monoclinic Ba5N6Si2 [C2/m] by r²SCAN -> hole effective mass at 13° from [10−1] 0.85 m_0, hole effective mass along [010] 2.5 m_0, hole effective mass at 24° from [101] 3.2 m_0
triclinic C26H18Cl6N2O2 [P-1] by r²SCAN+rVV10 -> effective mass of holes at 2° to the a-axis 1.2 m_0, hole effective mass at 11° from [01−1] 28 m_0
Ca2SeS [P4/nmm] by r²SCAN -> hole effective mass in the ab plane 0.61 m_0, mh* (∥ c) 1.6 m_0
monoclinic manganese(IV) carbonate [P2_1/c] by r²SCAN+U -> effective mass of holes at 9° to the c-axis 1.9 m_0, hole effective mass along [010] 5.1 m_0, hole effective mass at 9° from the normal to the bc plane 11 m_0
Na2CeMgSe4 [P2/m] by r²SCAN+rVV10 -> hole effective mass at 3° from the normal to the bc plane 1.1 m_0, effective mass of holes at 3° to the c-axis 2.3 m_0, hole effective mass along [010] 4.7 m_0
orthorhombic F5Pb2Rb [Immm] by r²SCAN -> mh* (∥ c) 3.1 m_0, a-axis hole mass mh,a 4.2 m_0, hole effective mass along [010] 14 m_0
tetragonal zirconium monosulfide [I4_1md] by r²SCAN -> hole effective mass in the ab plane 0.12 m_0, mh* (∥ c) 0.39 m_0
monoclinic NiPdSn2Zr2 [Pm] by r²SCAN -> hole effective mass along [010] 0.71 m_0, effective mass of holes at 2° to the a-axis 0.93 m_0, hole effective mass at 2 degrees from the direction perpendicular to the ab plane 4.0 m_0
monoclinic MgSe4Sn2Sr [P2/m] by r²SCAN+rVV10 -> effective mass of holes at 7° to the c-axis 0.22 m_0, hole effective mass at 7° from the normal to the bc plane 0.34 m_0, hole effective mass along [010] 0.37 m_0
triclinic C13H13NOSe [P-1] by r²SCAN+rVV10 -> a-axis hole mass mh,a 2.6 m_0, hole effective mass at 22° from [011] 31 m_0
monoclinic Br4CsNbS [C2] by r²SCAN+rVV10 -> hole effective mass along [010] 1.6 m_0, hole effective mass at 4° from [10−1] 3.0 m_0, hole effective mass at 24° from [101] 6.1 m_0
calcite-type ferric borate by r²SCAN+U -> hole effective mass in the ab plane 1.1 m_0, mh* (∥ c) 2.2 m_0
monoclinic BrLuO3Ti [C2/m] by r²SCAN -> hole effective mass at 3 degrees from the direction perpendicular to the ab plane 1.6 m_0, hole effective mass along [010] 2.2 m_0, effective mass of holes at 3° to the a-axis 2.4 m_0
trigonal CrKO8W2 [P-3m1] by r²SCAN+U -> hole effective mass in the ab plane 3.4 m_0
C9H14Cl4 [P-1] by r²SCAN+rVV10 -> effective mass of holes at 10° to the a-axis 12 m_0, effective mass of holes at 10° to the c-axis 30 m_0
orthorhombic AgCdO4V [Pnma] by r²SCAN -> hole effective mass along [010] 1.4 m_0, mh* (∥ c) 7.4 m_0, a-axis hole mass mh,a 8.9 m_0
monoclinic Cl6CuPdTl [C2] by r²SCAN+rVV10 -> hole effective mass at 5° from [10−1] 1.1 m_0, hole effective mass at 7° from [101] 4.2 m_0, hole effective mass along [010] 16 m_0
orthorhombic CoCsO3Yb [Cmcm] by r²SCAN+U -> a-axis hole mass mh,a 1.6 m_0, mh* (∥ c) 1.9 m_0
monoclinic CuF2·2H2O [C2/m] by r²SCAN+rVV10 -> effective mass of holes at 5° to the c-axis 6.7 m_0
monoclinic C20H14N2O2 [P2_1/c] by r²SCAN+rVV10 -> hole effective mass along [010] 1.1 m_0
CsBeCrS3 [Cmcm] by r²SCAN -> a-axis hole mass mh,a 0.80 m_0, mh* (∥ c) 2.8 m_0, hole effective mass along [010] 14 m_0
monoclinic MoO12Rb2U3 [C2/m] by r²SCAN+U -> hole effective mass at 10 degrees from the direction perpendicular to the ab plane 1.4 m_0, effective mass of holes at 10° to the a-axis 1.9 m_0, hole effective mass along [010] 3.5 m_0
CdNiF4 [Cmmm] by r²SCAN+U -> a-axis hole mass mh,a 1.6 m_0, mh* (∥ c) 1.9 m_0, hole effective mass along [010] 2.7 m_0
triclinic Cl6CsLiPb2 [P1] by r²SCAN+rVV10 -> hole effective mass at 6° from [1−11] 0.38 m_0, hole effective mass at 19° from [10−1] 0.90 m_0, hole effective mass at 23° from the b axis 1.2 m_0
monoclinic AcK3Pr2Se6 [C2/m] by r²SCAN+rVV10 -> a-axis hole mass mh,a 0.71 m_0, hole effective mass along [010] 0.72 m_0, effective hole mass along the ab-plane normal 2.6 m_0
trigonal INiO6Ra [P312] by r²SCAN -> hole effective mass in the ab plane 4.6 m_0, mh* (∥ c) 11 m_0
orthorhombic AuLaOTe [Cmme] by r²SCAN -> a-axis hole mass mh,a 0.22 m_0, hole effective mass along [010] 0.33 m_0, mh* (∥ c) 1.8 m_0
Hg2SnSe4 [I-42m] by r²SCAN+rVV10 -> hole effective mass in the ab plane 0.57 m_0, mh* (∥ c) 0.71 m_0
tetragonal BrCl3GeTl2 [I4mm] by r²SCAN+rVV10 -> hole effective mass in the ab plane 0.12 m_0, mh* (∥ c) 3.9 m_0
Na3AsS4 [P-421c] by r²SCAN -> hole effective mass in the ab plane 1.6 m_0, mh* (∥ c) 1.3 m_0
tetragonal FeMgO4Rh [P4_122] by r²SCAN+U -> hole effective mass in the ab plane 3.2 m_0, mh* (∥ c) 4.6 m_0
monoclinic Al2CdI8 [C2/m] by r²SCAN+rVV10 -> hole effective mass along [010] 0.81 m_0, effective mass of holes at 2° to the c-axis 4.9 m_0, hole effective mass at 2° from the normal to the bc plane 12 m_0